- hafnium zirconium chromium nitride (Hf2ZrCr2N5) [R-3m], neutral V(Cr), 40-atom cell, from the pure elements: r²SCAN (remark: doubtful: it includes the strain energy of another functional's geometry) formation energy E_f 2.1 eV
- SrTiPd6 [P4/mmm], neutral Sr vacancy, 32-atom cell, from the pure elements: SevenNet-l3i5 (machine-learned potential) formation energy E_f 2.7 eV
- tetragonal CsO2 [I4/mmm], neutral O vacancy, 24-atom cell, Cs-rich: r²SCAN formation energy E_f 0.5 eV
- Mg-Zr-Co compound MgZrCo4 [F-43m], neutral V(Co), 24-atom cell, from the pure elements: vdW-DF2 (remark: doubtful: it includes the strain energy of another functional's geometry) formation energy E_f 1.2 eV
- strontium cobalt rhenium oxide (Sr2CoReO6) [P21/c], neutral V(Re), 40-atom cell, from the pure elements: r²SCAN+rVV10 (remark: not the ground state; doubtful: it includes the strain energy of another functional's geometry) formation energy E_f 5.0 eV
- SiP, neutral V(P) in a sheet, 64-atom cell, P-rich: GGA-PBEsol (remark: doubtful) formation energy E_f 2.7 eV
- cesium cadmium phosphide (CsCd4P3) [P4/mmm], neutral H(i), 32-atom cell, from the pure elements: HSE (remark: doubtful: it includes the strain energy of another functional's geometry) formation energy E_f 0.9 eV
- Ca-Ni-In compound Ca3Ni8In [R3m], neutral V(Ni) (site 1 of 4), 36-atom cell, from the pure elements: GGA-PBEsol formation energy E_f 1.4 eV
- Ag4BiSb [F-43m], neutral Ag-on-Sb antisite, 48-atom cell, from the pure elements: r²SCAN+rVV10 (remark: doubtful) formation energy E_f -0.5 eV
- scandium indium oxide (Sc6In2O) [Fm-3m], neutral V(Sc), 36-atom cell, from the pure elements: GGA-PBEsol formation energy E_f 1.4 eV
- Zr-Sn compound Zr2Sn [I4/mmm], neutral V(Sn), 27-atom cell, Sn-rich: PET-MAD-S 1.6 (machine-learned potential) formation energy E_f 3.2 eV
- potassium cadmium tin phosphide (K2Cd3SnP4) [P1], neutral Cd(K) (6-fold site), 30-atom cell, from the pure elements: PET-MAD-S 1.6 (machine-learned potential) formation energy E_f 2.2 eV
- magnesium cadmium zinc telluride (MgCdZn2Te4) [I-4], neutral V(Cd), 40-atom cell, from the pure elements: r²SCAN (remark: doubtful) formation energy E_f 3.0 eV
- yttrium nitride (Y3N2) [R-3m], neutral C(i), 35-atom cell, N-rich: GGA-PBEsol formation energy E_f -0.6 eV
- potassium copper hydride (KCuH2) [I-42d], neutral V(H), 32-atom cell, from the pure elements: HSE (remark: doubtful: it includes the strain energy of another functional's geometry) formation energy E_f 1.4 eV
- niobium gallium carbide (Nb3GaC) [Cmcm], neutral V(Nb) (15-fold site), 30-atom cell, from the pure elements: r²SCAN+SOC (remark: doubtful: it includes the strain energy of another functional's geometry) formation energy E_f 3.8 eV
- ruthenium gallium phosphide (Ru2GaP) [P4/mmm], neutral V(Ga), 32-atom cell, from the pure elements: r²SCAN formation energy E_f 1.3 eV
- yttrium scandium hafnium phosphide (YScHf2P4) [P2/m], neutral V(Sc), 32-atom cell, from the pure elements: MACE-MPA-0 (machine-learned potential) formation energy E_f 3.4 eV
- Sr-Mg-Al compound Sr4Mg3Al [P4/mmm], neutral Al(i), 32-atom cell, from the pure elements: GGA-PBEsol formation energy E_f 1.1 eV
- potassium indium telluride (KInTe2) [I4/mcm], neutral Te(In), 32-atom cell, from the pure elements: r²SCAN+rVV10 formation energy E_f 2.7 eV
- In-Bi compound In5Bi [R32], neutral V(In) (next to 3 Bi and 9 In), 24-atom cell, In-rich: HSE (remark: doubtful: it includes the strain energy of another functional's geometry) formation energy E_f 0.2 eV
- Nb-Ni-Au compound Nb6NiAu [Pm-3], neutral V(Nb), 32-atom cell, from the pure elements: HSE (remark: doubtful: it includes the strain energy of another functional's geometry) formation energy E_f 2.2 eV
- CsCr5Se8 [C2/m], neutral Cr vacancy (site 3 of 3), 28-atom cell, from the pure elements: SevenNet-0 (machine-learned potential) formation energy E_f 1.9 eV
- SrMnTeO6 [P312], neutral V(O), 27-atom cell, from the pure elements: HSE (remark: doubtful: it includes the strain energy of another functional's geometry) formation energy E_f 3.1 eV
- AuLaBaTe3 [No. 11], neutral gold antisite on the tellurium site (next to 1 Au), relative to the pure elements, supercell of 24 atoms: PET-OMat-S (machine-learned potential) formation energy E_f 1.9 eV
- Cd5Zn3Se2Te6 [R3m], neutral V(Cd) (site 4 of 5), 48-atom cell, from the pure elements: r²SCAN formation energy E_f 2.6 eV
- scandium osmium germanide (ScOsGe) [P-62m], neutral Os(Ge) (next to 6 Os and 3 Sc), 27-atom cell, from the pure elements: r²SCAN formation energy E_f 2.8 eV
- CsH4AlO2F4 [C2/c], neutral H(i), 24-atom cell, from the pure elements: AM05 (remark: doubtful: it includes the strain energy of another functional's geometry) formation energy E_f 2.7 eV
- Pd-Ni-Sn compound Pd3Ni3Sn2 [Pmmm], neutral Ni(Pd) (next to 4 Ni, 4 Pd and 4 Sn), 32-atom cell, from the pure elements: r²SCAN formation energy E_f 0.6 eV
- Cd7Se6Te [R3m], neutral Cd(i), 42-atom cell, from the pure elements: GGA-PBEsol formation energy E_f 1.7 eV
- Sc-Hf-Cu compound ScHfCu [I4mm], neutral V(Cu), 27-atom cell, from the pure elements: PET-OMat-S (machine-learned potential) formation energy E_f 1.1 eV
- Ca2Au3Ga4Al [P-4m2], neutral Ga vacancy (site 1 of 3), 30-atom cell, from the pure elements: r²SCAN+rVV10 (remark: doubtful: it includes the strain energy of another functional's geometry) formation energy E_f 1.2 eV